| Crystal | System | Method | Highest occupied level of the slab (relative to vacuum) [eV] | Lowest unoccupied level of the slab (relative to vacuum) [eV] |
|---|---|---|---|---|
| HfO₂(1̄11) (monoclinic, hydroxylated, terminal OH 2.3/nm², bridging OH 2.3/nm²) | inhibitor layer of butanethiol (bound by BuSH + OH* → C4H9S* + H2O), in-plane cell area 1.31 nm², areal density of 0.8 molecules/nm² | r2SCAN+rVV10 | -5.99 | -1.96 |